Computed values

| crystal | system | functional | remark | result |
|---|---|---|---|---|
| oxidative attack of aqueous HO2⁻ on the Ge–Si bond of the GeH2F–SiH3 cluster model of SiGe | 3 extra explicit H2O, [etchant] = 1 M, multistep oxidation pathway | LC-ωPBE-D3(BJ)/SMD//B3LYP-D4 | this method missed its lab check; the change with temperature is unreliable; counts from a minimum that may not be reached; ωB97M-V's barriers for Ge and SiGe are far above those from measured etch rates | log10 of the Eyring rate per bond in s⁻¹ (80 °C, 1 mol/L of etchant) 3.0 |
| the aqueous cleavage of the Ti-O bond of Ti(OH)3-OTi(OH)3 (a cluster model of TiO2) by H3PO4 | 4 further explicit waters, etchant at 1 mol/L, a path on which the metal first binds the new group | ωB97M-V/C-PCM//B3LYP-D4 | this method missed its lab check; the change with temperature is unreliable; a lower path may exist; the metal has fewer neighbors than in many solids, so may react far more easily than its film; the metal may hold too few waters; ωB97M-V's barriers on metals are below measured ones; forms with a further bridge, which can be much lower, were left out | log10 of the Eyring rate per bond in s⁻¹ (80 °C, 1 mol/L of etchant) 5.7; log10 of the Eyring rate per bond in s⁻¹ (160 °C, 1 mol/L of etchant) 7.1 |
| oxidation of the Si-Si bond in the silicon cluster model Si(SiH3)(OH)2-SiH3 by Cl2 in aqueous solution | concerted oxidation with 3 additional explicit waters, etchant concentration 1 mol L⁻¹ | PBE0-D3(BJ)/SMD//B3LYP-D4 | this method missed its lab check; the change with temperature is unreliable | log10 of the Eyring rate per bond in s⁻¹ (80 °C, 1 mol/L of etchant) 4.2 |
| aqueous cleavage of the Si-Si bond of SiF3-SiH2CH3 (a cluster model of carbon-doped silicon) by water | model with 3 extra explicit waters, reacting associatively in pure water | r2SCAN-D4/SMD//B3LYP-D4 | this method missed its lab check; the change with temperature is unreliable; a lower path may exist | log10 of the Eyring rate per bond in s⁻¹ (80 °C, in pure water) -4.9; log10 of the Eyring rate per bond in s⁻¹ (160 °C, in pure water) -3.2 |
| hydrolytic cleavage of the germanium–oxygen bond of the GeO2 model compound Ge(OGeH3)2(OH)-OGeH3 by H2O in an aqueous medium | model with 3 extra explicit waters, reacting associatively in pure water | LC-ωPBE-D3(BJ)/SMD//B3LYP-D4 | this method missed its lab check; the change with temperature is unreliable | log10 of the Eyring rate per bond in s⁻¹ (80 °C, in pure water) 1.1; log10 of the Eyring rate per bond in s⁻¹ (160 °C, in pure water) 1.4 |
| Si–N scission by H2O (aq, H3PO4-assisted) at corner SiH-NH of cage Si4(NH)6 (Si3N4 cluster model, H at other corners) | 3 extra explicit H2O, [etchant] = 1 M, associative pathway | LC-ωPBE-D3(BJ)/SMD//B3LYP-D4 | this method missed its lab check; the change with temperature is unreliable; rough, as its top isn't a saddle; ωB97M-V's Si-N barriers are far below those from measured etch rates | log10 of the Eyring rate per bond in s⁻¹ (80 °C, 1 mol/L of etchant) 10.4; log10 of the Eyring rate per bond in s⁻¹ (160 °C, 1 mol/L of etchant) 9.9 |
| cleavage of the Si–H bond in SiH(SiH3)(OH)-H (Si cluster model) by aqueous OH⁻ | 3 extra explicit H2O, [etchant] = 1 M, associative pathway | PBE0-D3(BJ)/SMD//B3LYP-D4 | this method missed its lab check; the change with temperature is unreliable | log10 of the Eyring rate per bond in s⁻¹ (80 °C, 1 mol/L of etchant) 4.7 |
| the aqueous cleavage of the Si-O bond of Si(OH)3-OSi(OH)3 (a cluster model of SiO2) by H3PO4 with H3O⁺ | 3 further explicit waters, etchant at 1 mol/L, its parts already together, associative path | PBE0-D3(BJ)/SMD//B3LYP-D4 | this method missed its lab check; the change with temperature is unreliable | log10 of the Eyring rate per bond in s⁻¹ (80 °C, 1 mol/L of preassociated etchant) 1.4; log10 of the Eyring rate per bond in s⁻¹ (160 °C, 1 mol/L of preassociated etchant) 1.2 |
| oxidative attack of aqueous HO2⁻ on the Ge–Si bond of the Ge(SiH3)F2–SiH3 cluster model of SiGe | 3 extra explicit H2O, [etchant] = 1 M, multistep oxidation pathway | ωB97M-V/C-PCM//B3LYP-D4 | this method missed its lab check; the change with temperature is unreliable; rough, as its top isn't a saddle; ωB97M-V's barriers for Ge and SiGe are far above those from measured etch rates | log10 of the Eyring rate per bond in s⁻¹ (80 °C, 1 mol/L of etchant) 4.7 |
| W–O bond cleavage in WO2(OH)-OWO2OH (a cluster model of WO3) by HF2⁻ in aqueous solution | 2 additional explicit water molecules, 1 M etchant, pathway in which the metal first binds the incoming group | LC-ωPBE-D3(BJ)/SMD//B3LYP-D4 | this method missed its lab check; the change with temperature is unreliable; rough, as its top isn't a saddle; the metal has fewer neighbors than in many solids, so may react far more easily than its film; the metal may hold too few waters; ωB97M-V's barriers on metals are below measured ones; forms with a further bridge, which can be much lower, were left out | log10 of the Eyring rate per bond in s⁻¹ (80 °C, 1 mol/L of etchant) 7.4 |
| Si-O bond breaking by H3PO4 in the water-solvated Si(CH3)(OH)2-OSiH3 cluster model of a low-permittivity organosilicate | no additional explicit waters, 1 M etchant, direct pathway without adduct formation | r2SCAN-D4/SMD//B3LYP-D4 | this method missed its lab check; the change with temperature is unreliable | log10 of the Eyring rate per bond in s⁻¹ (80 °C, 1 mol/L of etchant) -3.1; log10 of the Eyring rate per bond in s⁻¹ (160 °C, 1 mol/L of etchant) -1.9 |
| the aqueous oxidation of the Ge-Ge bond of GeH(GeH3)(OH)-GeH3 (a cluster model of germanium) by H2O2 with HCl | 3 further explicit waters, etchant at 1 mol/L, its parts already together, multistep oxidation | ωB97M-V/C-PCM//B3LYP-D4 | this method missed its lab check; the change with temperature is unreliable; ωB97M-V's barriers for Ge and SiGe are far above those from measured etch rates | log10 of the Eyring rate per bond in s⁻¹ (80 °C, 1 mol/L of preassociated etchant) -5.0 |
| the aqueous cleavage of the Si-Sb bond of SiF3-SbH2 (a cluster model of antimony-doped silicon) by HF2⁻ | 3 further explicit waters, etchant at 1 mol/L, associative path | ωB97M-V/C-PCM//B3LYP-D4 | this method missed its lab check; the change with temperature is unreliable | log10 of the Eyring rate per bond in s⁻¹ (80 °C, 1 mol/L of etchant) 7.3 |
| Si–O bond cleavage in Si(OH)F2-OSiH3 (a cluster model of SiO2) by OH⁻ in aqueous solution | 4 extra explicit H2O, [etchant] = 1 M, associative pathway | PBE0-D3(BJ)/SMD//B3LYP-D4 | this method missed its lab check; the change with temperature is unreliable | log10 of the Eyring rate per bond in s⁻¹ (80 °C, 1 mol/L of etchant) 4.4 |
| H3PO4 attack on a Si(OSiH3)F2-OSiH3 cluster representing SiO2 with Si–O bond rupture in aqueous medium | no added explicit waters, c(etchant) = 1 mol dm⁻³, via an associative pathway | r2SCAN-D4/SMD//B3LYP-D4 | this method missed its lab check; the change with temperature is unreliable | log10 of the Eyring rate per bond in s⁻¹ (80 °C, 1 mol/L of etchant) 3.1; log10 of the Eyring rate per bond in s⁻¹ (160 °C, 1 mol/L of etchant) 3.1 |
| Si-O bond rupture in the Si(CH2OH)(OH)2-OSiH3 model cluster by H3PO4-assisted water attack in aqueous solution, representing a low-k film or a silane monolayer | 3 extra explicit H2O, [etchant] = 1 M, associative pathway | r2SCAN-D4/SMD//B3LYP-D4 | this method missed its lab check; the change with temperature is unreliable | log10 of the Eyring rate per bond in s⁻¹ (80 °C, 1 mol/L of etchant) 2.2; log10 of the Eyring rate per bond in s⁻¹ (160 °C, 1 mol/L of etchant) 2.0 |
| aqueous In(OH)F(H2O)-NHIn(OH)2(H2O) + F⁻ reaction (In–N cleavage, InN cluster model) | 3 additional explicit water molecules, 1 M etchant, pathway in which the metal first binds the incoming group | LC-ωPBE-D3(BJ)/SMD//B3LYP-D4 | this method missed its lab check; the change with temperature is unreliable; the metal has fewer neighbors than in many solids, so may react far more easily than its film; the metal may hold too few waters; ωB97M-V's barriers on metals are below measured ones; forms with a further bridge, which can be much lower, were left out | log10 of the Eyring rate per bond in s⁻¹ (80 °C, 1 mol/L of etchant) 2.4 |
| oxidative attack of aqueous ClO⁻ on the Si–Ge bond of the SiH2(OH)–GeH3 cluster model of SiGe | concerted oxidation with 3 additional explicit waters, etchant concentration 1 mol L⁻¹ | r2SCAN-D4/SMD//B3LYP-D4 | this method missed its lab check; the change with temperature is unreliable; only the oxidant's O transfer was searched, and its Cl transfer may be much faster; ωB97M-V's barriers for Ge and SiGe are far above those from measured etch rates | log10 of the Eyring rate per bond in s⁻¹ (80 °C, 1 mol/L of etchant) 6.6 |
| Si–Ge bond cleavage in SiH2(GeH3)-GeH3 (a cluster model of SiGe) by HF2⁻ in aqueous solution | 4 extra explicit H2O, [etchant] = 1 M, associative pathway | r2SCAN-D4/SMD//B3LYP-D4 | this method missed its lab check; the change with temperature is unreliable; ωB97M-V's barriers for Ge and SiGe are far above those from measured etch rates | log10 of the Eyring rate per bond in s⁻¹ (80 °C, 1 mol/L of etchant) -0.8 |
| aqueous Si-O bond cleavage of Si(OH)2F-OH by HF plus HCl | associative reaction path, 1 M etchant as a preformed complex, 3 added explicit waters | DLPNO-CCSD(T)/CBS//B3LYP-D4 plus ωB97M-V/SMD solvation | this method missed its lab check; the change with temperature is unreliable | log10 of the Eyring rate per bond in s⁻¹ (80 °C, 1 mol/L of preassociated etchant) 4.2 |
| the aqueous cleavage of the Ge-Si bond of Ge(SiH3)(OH)2-SiH3 (a cluster model of SiGe) by OH⁻ | no further explicit waters, etchant at 1 mol/L, associative path | ωB97M-V/C-PCM//B3LYP-D4 | this method missed its lab check; the change with temperature is unreliable; with so few waters the barrier may be far off; ωB97M-V's barriers for Ge and SiGe are far above those from measured etch rates | log10 of the Eyring rate per bond in s⁻¹ (80 °C, 1 mol/L of etchant) 6.4 |
| hydrolytic cleavage of the tungsten–oxygen bond of the WO3 model compound WO2(OH)-OWO2OH by H2O in an aqueous medium | pure-water hydrolysis, 4 explicit water molecules added | ωB97M-V/C-PCM//B3LYP-D4 | this method missed its lab check; the change with temperature is unreliable; the metal has fewer neighbors than in many solids, so may react far more easily than its film; the metal may hold too few waters; ωB97M-V's barriers on metals are below measured ones; forms with a further bridge, which can be much lower, were left out | log10 of the Eyring rate per bond in s⁻¹ (80 °C, in pure water) 6.0; log10 of the Eyring rate per bond in s⁻¹ (160 °C, in pure water) 7.3 |
| aqueous oxidation of the Si-H bond of Si(OSiH3)2(SiH3)-H (a cluster model of silicon's native oxide) by H2O2 with F⁻ | 3 additional explicit water molecules, 1 M preassociated etchant, stepwise oxidation | ωB97M-V/C-PCM//B3LYP-D4 | this method missed its lab check; the change with temperature is unreliable | log10 of the Eyring rate per bond in s⁻¹ (80 °C, 1 mol/L of preassociated etchant) -1.3 |
| reaction in which HF cleaves the Ti–N bond of TiF3-NH2, a model fragment of an oxidised titanium nitride surface, in an aqueous medium | 3 additional explicit water molecules, 1 M etchant, pathway in which the metal first binds the incoming group | ωB97M-V/C-PCM//B3LYP-D4 | this method missed its lab check; the change with temperature is unreliable; the metal has fewer neighbors than in many solids, so may react far more easily than its film; the metal may hold too few waters; ωB97M-V's barriers on metals are below measured ones | log10 of the Eyring rate per bond in s⁻¹ (80 °C, 1 mol/L of etchant) 3.3 |
| the aqueous cleavage of the Si-H bond of SiH(SiH3)2-H (a cluster model of silicon) by OH⁻ with N(CH3)4⁺ | 3 further explicit waters, etchant at 1 mol/L, its parts already together, associative path | ωB97M-V/C-PCM//B3LYP-D4 | this method missed its lab check; rough, as its top isn't a saddle | log10 of the Eyring rate per bond in s⁻¹ (25 °C, 1 mol/L of preassociated etchant) 1.6 |
| aqueous oxidation of the Si-Si bond of SiH3-SiH3 (a cluster model of silicon) by H2O2 with H3O⁺ | 3 additional explicit water molecules, 1 M preassociated etchant, single-step oxidation | LC-ωPBE-D3(BJ)/SMD//B3LYP-D4 | this method missed its lab check; the change with temperature is unreliable | log10 of the Eyring rate per bond in s⁻¹ (80 °C, 1 mol/L of preassociated etchant) -10.6 |
| HF attack on a Ti(OH)3-OTi(OH)3 cluster representing TiO2 with Ti–O bond rupture in aqueous medium | 4 additional explicit water molecules, 1 M etchant, pathway in which the metal first binds the incoming group | r2SCAN-D4/SMD//B3LYP-D4 | this method missed its lab check; the change with temperature is unreliable; the metal has fewer neighbors than in many solids, so may react far more easily than its film; the metal may hold too few waters; ωB97M-V's barriers on metals are below measured ones; forms with a further bridge, which can be much lower, were left out | log10 of the Eyring rate per bond in s⁻¹ (80 °C, 1 mol/L of etchant) 5.5 |
| the aqueous cleavage of the Al-O bond of Al(OH)F(H2O)-OAl(OH)2(H2O) (a cluster model of Al2O3) by water | 3 further explicit waters, in pure water, hydrolysis | r2SCAN-D4/SMD//B3LYP-D4 | this method missed its lab check; the change with temperature is unreliable; the metal has fewer neighbors than in many solids, so may react far more easily than its film; the metal may hold too few waters; ωB97M-V's barriers on metals are below measured ones; forms with a further bridge, which can be much lower, were left out | log10 of the Eyring rate per bond in s⁻¹ (80 °C, in pure water) 6.7; log10 of the Eyring rate per bond in s⁻¹ (160 °C, in pure water) 7.7 |
| aqueous Zr(OH)3-OZr(OH)3 + F⁻ reaction (Zr–O cleavage, ZrO2 cluster model) | no further explicit waters, etchant at 1 mol/L, a path on which the metal first binds the new group | PBE0-D3(BJ)/SMD//B3LYP-D4 | this method missed its lab check; the change with temperature is unreliable; the metal has fewer neighbors than in many solids, so may react far more easily than its film; the metal may hold too few waters; with so few waters the barrier may be far off; ωB97M-V's barriers on metals are below measured ones; forms with a further bridge, which can be much lower, were left out | log10 of the Eyring rate per bond in s⁻¹ (80 °C, 1 mol/L of etchant) -0.1 |
| aqueous-phase reaction of HF with SiH(SiH3)2-SiH3 (Si cluster model) that breaks the Si-Si bond | associative path, 1 extra explicit water, 1 M etchant | ωB97M-V/C-PCM//B3LYP-D4 | this method missed its lab check; the change with temperature is unreliable | log10 of the Eyring rate per bond in s⁻¹ (80 °C, 1 mol/L of etchant) -16.0 |
| the aqueous cleavage of the Si-Ge bond of SiH2(GeH3)-GeH3 (a cluster model of SiGe) by water | no further explicit waters, etchant at 1 mol/L, direct path with no adduct | DLPNO-CCSD(T)/CBS//B3LYP-D4 plus ωB97M-V/SMD solvation | this method missed its lab check; the change with temperature is unreliable; ωB97M-V's barriers for Ge and SiGe are far above those from measured etch rates | log10 of the Eyring rate per bond in s⁻¹ (80 °C, in pure water) -13.3; log10 of the Eyring rate per bond in s⁻¹ (160 °C, in pure water) -9.2 |
| H3PO4 attack on a ScCl2(H2O)-NHSc(OH)2(H2O) cluster representing ScN with Sc–N bond rupture in aqueous medium | 3 additional explicit water molecules, 1 M etchant, pathway in which the metal first binds the incoming group | LC-ωPBE-D3(BJ)/SMD//B3LYP-D4 | this method missed its lab check; the change with temperature is unreliable; rough, as its top isn't a saddle; the metal has fewer neighbors than in many solids, so may react far more easily than its film; the metal may hold too few waters; ωB97M-V's barriers on metals are below measured ones; forms with a further bridge, which can be much lower, were left out | log10 of the Eyring rate per bond in s⁻¹ (80 °C, 1 mol/L of etchant) 1.2; log10 of the Eyring rate per bond in s⁻¹ (160 °C, 1 mol/L of etchant) 3.4 |